First-principles data

Compound	Space group	Case	Functional	Result	experimental value
CoPt2Si6	P-3m1	-	PET-OMat-S (machine-learned potential)	lowest optical phonon at the zone centre (negative if imaginary) 36.27 cm⁻¹	-
TaZn2	Fd-3m	-	PET-MAD-S 1.6 (machine-learned potential)	lowest optical phonon at the zone centre (negative if imaginary) 106.7 cm⁻¹	-
W3S5Se	Cm	-	r2SCAN+D3(BJ)-ATM	lowest optical phonon at the zone centre (negative if imaginary) 131.8 cm⁻¹	-
SnPBr	P3m1	-	LDA	lowest optical phonon at the zone centre (negative if imaginary) 46.04 cm⁻¹	-
CrCl3	-	two-dimensional crystal, +3% biaxial strain in its plane	PBEsol	lowest optical phonon at the zone centre (negative if imaginary) 102.6 cm⁻¹	-
Bi2Te2S	-	sheet, +2.4% uniaxial strain along a shortest lattice vector	PBE	lowest optical phonon at the zone centre (negative if imaginary) 31.90 cm⁻¹	-
B4P2AsSb	R3m	-	GFN1-xTB (tight binding)	lowest optical phonon at the zone centre (negative if imaginary) 81.73 cm⁻¹	-
A-type Y2O3	P-3m1	at 5 GPa	PBE	lowest optical phonon at the zone centre (negative if imaginary) 140.7 cm⁻¹; mean electronic relative permittivity 4.446	Y2O3 (Ia-3) at ambient pressure: electronic permittivity = 3.7 (from n squared)
anatase-type ZrO2	-	-	rev-vdW-DF2	lowest optical phonon at the zone centre (negative if imaginary) 150.7 cm⁻¹	-
Fe2CoNi	P3m1	-	EAM (force field)	lowest optical phonon at the zone centre (negative if imaginary) 76.43 cm⁻¹	-
HgZn5STe5	P3m1	-	PBEsol	lowest optical phonon at the zone centre (negative if imaginary) 19.48 cm⁻¹	-
SiGe3	P-6m2	-	MACE-MPA-0 (machine-learned potential)	lowest optical phonon at the zone centre (negative if imaginary) 59.58 cm⁻¹	-
MgCd2ZnSe4	Cm	-	MACE-MPA-0+D3(BJ) (machine-learned potential)	lowest optical phonon at the zone centre (negative if imaginary) 29.63 cm⁻¹	-
AlB2-type ScB2	P6/mmm	-	PBEsol	lowest optical phonon at the zone centre (negative if imaginary) 427.5 cm⁻¹	-
MnFe2Co	Pmmm	-	MEAM (force field)	lowest optical phonon at the zone centre (negative if imaginary) 85.08 cm⁻¹	-
CoRuGeSi	P4mm	-	PET-OMat-S (machine-learned potential)	lowest optical phonon at the zone centre (negative if imaginary) 120.6 cm⁻¹	-
InScNiO4	I4mm	-	MACE-MPA-0 (machine-learned potential)	lowest optical phonon at the zone centre (negative if imaginary) -205.8 cm⁻¹	-
Cd2AgIn	F-43m	-	PET-OMat-S (machine-learned potential)	lowest optical phonon at the zone centre (negative if imaginary) 56.81 cm⁻¹	-
Pb2CdBr6	P3m1	-	rev-vdW-DF2	lowest optical phonon at the zone centre (negative if imaginary) 13.45 cm⁻¹	-
PbSi5C6	P3m1	-	PET-OMAD-S+D3(BJ) (machine-learned potential)	lowest optical phonon at the zone centre (negative if imaginary) 63.14 cm⁻¹	-
ZrPCl	P3m1	+1.6% biaxial strain in the (0001) plane, other dimensions held	PBE+D3(BJ)	lowest optical phonon at the zone centre (negative if imaginary) 128.1 cm⁻¹; mean electronic relative permittivity 9.483; long-wavelength refractive index (mean over directions) 3.079	-
SrMg2CaH8	P-3m1	-	PET-OMat-S (machine-learned potential)	lowest optical phonon at the zone centre (negative if imaginary) -424.8 cm⁻¹	-
Al2SeS	-	two-dimensional crystal, on the lattice of Ga2SeS	PET-MAD-S 1.6 (machine-learned potential)	lowest optical phonon at the zone centre (negative if imaginary) 74.43 cm⁻¹	-
Sc2InAlN4	P2/m	-	LDA	lowest optical phonon at the zone centre (negative if imaginary) 150.6 cm⁻¹	-